We ran r²SCAN+rVV10 on ruthenium at the cobalt position (site 1 of 4) in Co4Si5 [P21/m, no. 11] (1 in 16) and found that its energy of substitution is 0.21 eV.
When AgCdGaTe3 [Cm] is calculated with MACE-MPA-0+D3(BJ) (machine-learned potential), the VRH shear modulus G is 11.88 GPa, the isotropic Young's modulus in the Voigt–Reuss–Hill (VRH) scheme is 32.59 GPa, the ν (Hill average) is 0.371, the aggregate compressional wave velocity VP is 3.151 km/s, the speed of sound (shear waves, polycrystal) is 1.427 km/s and the Debye temperature from elastic constants is 151.0 K.
We ran r2SCAN meta-GGA on copper at the silver position in LaPd4Ag2 [I4/mmm, no. 139] (1 in 8) and found that its D(E) averaged from about 0.4 eV below to about 0.4 eV above EF is 0.371 states/eV per atom.
When CdHg2SSe2 [Cmc21] is calculated with BLYP, the calculated bandgap energy is 0.00 eV.